With r2SCAN+rVV10, we obtain for C$_{7}$H$_{5}$CuN$_{3}$O$_{2}$ (#62) a N 2p orbital occupancy per atom of 3.2, a normalized first moment of the occupied N 2p projected density of states about the VBM of -5.12 eV, a H 1s orbital occupancy per atom of 0.7 and a normalized first moment of the occupied H 1s projected density of states about the VBM of -5.79 eV.
Calculations on K5AuO2At2 (Pbam) with r2SCAN+rVV10 yield a K 3p orbital occupancy per atom of 6.0, a normalized first moment of the occupied K 3p projected density of states about the VBM of -13.96 eV, an Au 5d orbital occupancy per atom of 9.4, a normalized first moment of the occupied Au 5d projected density of states about the VBM of -3.12 eV, an O 2p orbital occupancy per atom of 5.2 and a normalized first moment of the occupied O 2p projected density of states about the VBM of -1.58 eV.